Computed values

CuMnO3 in P-1 | r2SCAN+U | √⟨u_a²⟩ of O at 298 K: 0.068 Å | rms vibrational amplitude of O in the b direction at 298 K: 0.067 Å | u_rms,∥c(O, 298 K): 0.069 Å
HfCuSi2 in P4/nmm | r²SCAN | u_rms,∥c(Hf, 298 K): 0.057 Å | Hf RMS displacement ⊥ c at 298 K: 0.058 Å | u_rms,∥c(Cu, 298 K): 0.080 Å | Cu RMS displacement ⊥ c at 298 K: 0.070 Å | u_rms,∥c(Si, 298 K): 0.078 Å | Si RMS displacement ⊥ c at 298 K: 0.068 Å
Sr₂Zn₂Sb₂O in P6₃/mmc | r²SCAN | u_rms,∥c(O, 298 K): 0.088 Å | O RMS displacement ⊥ c at 298 K: 0.113 Å
K₂BeO₂ in P2₁/c | r²SCAN | √⟨u_a²⟩ of O at 298 K: 0.125 Å | rms vibrational amplitude of O in the b direction at 298 K: 0.148 Å | u_rms,∥c(O, 298 K): 0.142 Å
Al(TeO₃)F in P2₁/c | r²SCAN | √⟨u_a²⟩ of Al at 298 K: 0.075 Å | rms vibrational amplitude of Al in the b direction at 298 K: 0.066 Å | u_rms,∥c(Al, 298 K): 0.065 Å | √⟨u_a²⟩ of Te at 298 K: 0.066 Å | rms vibrational amplitude of Te in the b direction at 298 K: 0.071 Å | u_rms,∥c(Te, 298 K): 0.061 Å
CaLa₂F₈ in C2/m | r²SCAN | √⟨u_a²⟩ of Ca at 298 K: 0.094 Å | rms vibrational amplitude of Ca in the b direction at 298 K: 0.092 Å | u_rms,∥c(Ca, 298 K): 0.081 Å | √⟨u_a²⟩ of La at 298 K: 0.083 Å | rms vibrational amplitude of La in the b direction at 298 K: 0.067 Å | u_rms,∥c(La, 298 K): 0.080 Å
sulphotsumoite (Bi₃Te₂S) | r2SCAN+rVV10 | u_rms,∥c(Bi, 298 K): 0.141 Å | Bi RMS displacement ⊥ c at 298 K: 0.118 Å | u_rms,∥c(Te, 298 K): 0.111 Å | Te RMS displacement ⊥ c at 298 K: 0.101 Å | u_rms,∥c(S, 298 K): 0.127 Å | S RMS displacement ⊥ c at 298 K: 0.108 Å
Mg₂MnF₆ in P-31m | r2SCAN+U | u_rms,∥c(Mg, 298 K): 0.094 Å | Mg RMS displacement ⊥ c at 298 K: 0.077 Å | u_rms,∥c(Mn, 298 K): 0.078 Å | Mn RMS displacement ⊥ c at 298 K: 0.082 Å | u_rms,∥c(F, 298 K): 0.101 Å | F RMS displacement ⊥ c at 298 K: 0.094 Å